Computed values

Ba1 Ca3 La2 N4 in Pm, no. 6 was studied in PET-OMat-S (machine-learned potential) (remark: doubtful: it includes the strain energy of another functional's geometry), where its Ca2LaN2–Ba2LaN2 mixing energy (R-3m endmembers as reference) equals 3.666 meV/atom.